Y4MgAg3 (Pmmm, no. 47) / r²SCAN / volume per atom 24.6 Å^3/atom
Pd4Ag7Au (P1, no. 1), (100) facet / r2SCAN+rVV10 / surface energy γ 1.40 J m⁻²